At the DD-r2SCAN level, a selenium–zinc defect pair (Se_{Si}–Zn_{Si}) in diamond cubic Si (Fd3̄m, cubic) (spin magnetic moments of 1 and 0 μB in charge states +1 and 0, respectively) (remark: such values missed their lab check) shows a vertical transition energy for radiative electron capture, initial charge state +1 of 1.00 eV and an E_abs for hole photoemission to the valence band from q = +1 (vertical) of 0.15 eV. At the harmonic transition-state theory on RPBE//rev-vdW-DF2 level, the reaction MoO2Br2* → MoOBr2* + O* on Mo(110) precovered with 10.7 NH per nm² (1.12 nm² cell) (remark: the barrier may be far too high, as the path may not begin at the reactant's lowest pose; the layer rearranges into a higher form than its reference, and a lower one may exist; may be too fast, as any rise to the separated fragments isn't counted) shows a base-10 logarithm of the reaction probability per incident gas molecule at 300 °C, if not blocked by the layer of -8.4. At the DD-r2SCAN level, a vacancy–vacancy defect pair (V_{Te}–V_{Zn}) in zinc telluride (ZnTe) (F4̄3m, cubic) (ground-state configuration in each charge state) (remark: not checked against measurements) shows a transition level (0/2-) above E_v of 1.67 eV, a pressure derivative of the (0/-2) level position above the valence-band maximum of -110 meV/GPa and a linear pressure coefficient of E_CBM − ε(0/-2) of 216 meV/GPa. At the HSE06 level, F on O's site next to Y on Zr's site in monoclinic ZrO2 (P21/c) (charge +1, spin 1/2, on the O site with 3 Zr at a mean 2.09 Å, about C1 symmetry, nucleus: O with 3 Zr at 2.05 to 2.18 Å, 2.82 Å from the atom with the most spin) shows a principal component of A(¹⁷O) with the smallest absolute value of -0.03 MHz, a ¹⁷O HFC principal value A_ii (second largest in magnitude) of 0.29 MHz, a largest-magnitude principal value of the ¹⁷O hyperfine tensor of -22.5 MHz and a core correction A_1c to the ¹⁷O Fermi-contact hyperfine coupling of 6.31 MHz. According to r2SCAN, an O atom (bonded to 2 In and 3 Zn; to 1 In and 3 Zn without the defect; 2.98 Å from the defect) at an O vacancy (charge 0; the missing O was bonded to 4 Zn; nearest metals Zn at 1.5 Å, Zn at 1.6 Å, Zn at 1.7 Å, Zn at 2.9 Å and Zn at 3.2 Å) in amorphous In-Ga-Zn oxide (In:Ga:Zn = 5:1:6) (remark: not checked against measurements; a learned potential made the glass; with the core hole its sign may differ) has an initial-state O 1s core-level binding energy shift relative to the O average in the defect-free film of -0.17 eV and an initial-state O 1s core-level shift (CLS) from the same atom's binding energy in the pristine structure of 0.09 eV. At the r2SCAN ΔSCF on r2SCAN+rVV10 geometries level, an O atom (bonded to C, and to Si of the surface) of intact adsorbed acetic acid on bare β-Si3N4(10-10) (coverage 0.76 per nm²) (remark: not checked against measurements; at best metastable, as a reacted form is lower; a bond of the surface opens) shows an O 1s core-electron binding energy shift (ΔCEBE) relative to O bound to C in an isolated AcOH molecule of -1.31 eV, an O 1s binding-energy shift excluding final-state relaxation, relative to O bound to C in gaseous AcOH of 0.70 eV and a core-hole screening part of the O 1s CLS relative to O bonded to C in an isolated AcOH molecule of -2.01 eV. At the rev-vdW-DF2 level, the reaction [CH3][N]1[SiH2]2[N]([CH3])[C]12[CH3]* → cyclo[C(CH3)(NCH3)N(CH3)SiH2]* on Ni/Si-terminated NiSi(010) (axes b < a < c) (remark: this method missed its lab check; a bond is so stretched that an adsorbate may be little more than its pieces; further bonds break past the saddle; the top lies below the separated reactants or products) shows an E_TS − E_IS, with the adsorbed reactant as initial state of 0.26 eV. At the HSE06 level, Li on Al's site in Al4Sb3As (P-43m) (an ordered alloy) (remark: a further charge may be stable) shows a most positive thermodynamically stable charge state of 0.00 e and a lowest stable charge state of -2 e. At the PBEsol level, the Ruddlesden-Popper phase Ba₄Zr₃O₁₀ ((001) orientation, film under -2% biaxial strain, in Cmca (now Cmce)) (remark: not checked against measurements; the Ruddlesden-Popper cell can't hold tilts that may lower it) shows a lowest zone-center optical phonon frequency of the 34-atom cell without LO-TO splitting of 52 cm^-1 and a highest long-wavelength optical phonon frequency (34-atom cell, no longitudinal-transverse splitting) of 810 cm^-1. At the PBEsol ΔSCF on r2SCAN+rVV10 geometries level, an O atom (in CHO2; bonded to C, and to La of the surface; accepting an H bond from O) of reacted HCOOH (split into CHO2 (on La) and H (on O)) on bare hexagonal La₂O₃(0001) surface (surface coverage 0.83 nm⁻²) (remark: not checked against measurements; other products may be lower; a little less sure, as it converged slowly) shows an O 1s core-electron binding energy shift (ΔCEBE) relative to O bound to C in an isolated HCOOH molecule of -2.51 eV. According to PBE0-D3(BJ)/SMD//B3LYP-D4, the wet-etch step in which H₃PO₄ in water breaks the Si-O bond of the SiO₂ cluster model Si(OH)₂F-OSiH₃ (1 M etchant, 6 more waters treated explicitly, associative channel) (remark: this method missed its lab check) has a Δ‡G at 25 °C (greatest increase from the reactants or any preceding local minimum) of 60.8 kJ/mol and a base-10 logarithm of the per-bond Eyring rate in s⁻¹ at 25 °C and an etchant concentration of 1 mol L⁻¹ of 2.1. According to r2SCAN-D4/SMD//B3LYP-D4 with no outer waters, the aqueous conversion of [Mn(C6H5O7)(H2O)3] (octahedral, quintet, ligand bound by 1 alcohol O and 2 carboxyl O, protonated at carboxyl O) to [Mn(C6H6O7)(OH)(H2O)2] (octahedral, quintet, ligand bound by 1 alcohol OH and 2 carboxyl O, protonated at carboxyl O and coordinated alcohol O) (balanced by liquid water; ligand, in any protonation state: citrate) (remark: not checked against measurements) has a standard Gibbs free energy change at 25 °C of 2.5 kJ/mol. At the rev-vdW-DF2//r2SCAN+rVV10 level, the etch step *CoCl + *Cl → CoCl2(g) (the Co is an adatom, and takes Cl from the terrace) on Co(0001) with its terrace covered by 4.8 Cl per nm² (in-plane supercell area: 0.84 nm2) (remark: not checked against measurements; a lower path may exist; the open-shell product is less sure; the saddle may be that of another motion) shows an effective activation energy E_a,eff (largest uphill climb from any state to a later one, desorption included) of 3.13 eV. At the RPBE + harmonic transition-state theory on rescaled rev-vdW-DF2 geometries and vibrations level, near-surface outward diffusion of atomic O in the Al-terminated NiAl(100) slab (oxygen at 1.5 atoms per nm², moving from its lowest energy minimum at depths of 2.15 to 4.3 Å to its lowest at depths up to 2.15 Å) (remark: not checked against measurements) shows a lg(k/s⁻¹) at 200 °C of 12.2, a lg(k/s⁻¹) at 300 °C of 12.4 and a lg(k/s⁻¹) at 400 °C of 12.5. According to harmonic transition-state theory on rev-vdW-DF2, the reaction Hdmap* → dmap* + H* on Al/Cu-terminated θ-CuAl2(101) (Hdmap: 1-dimethylamino-2-propanol, dmap: 1-dimethylamino-2-propoxide) (remark: this method missed its lab check on barriers) has a base-10 logarithm of the forward reaction rate constant in s⁻¹ at 200 °C of 11.3, a base-10 logarithm of the forward reaction rate constant in s⁻¹ at 300 °C of 11.7, a base-10 logarithm of the forward reaction rate constant in s⁻¹ at 400 °C of 11.9, a log10 of the reverse rate constant in s⁻¹ at 300 °C, per site at unit coverages of 2.9 and a log10 of the reactive sticking probability at 300 °C of 0.0. At the HSE06 ΔSCF on r2SCAN geometries level, Si on Ga's site next to Zn on Ga's site in CuAu-I ordered InGaAs2 (P-4m2) (In and Ga in alternate (001) planes (the real alloy is mostly random), charge 0, atom: Zn with 4 As at 2.46 to 2.53 Å, part of the defect) (remark: such values missed their lab check, which had only other elements; one k-point can split like atoms by about 0.3 eV) shows a Zn 2p core-level shift with respect to Zn_Ga in the -1 charge state of 0.29 eV.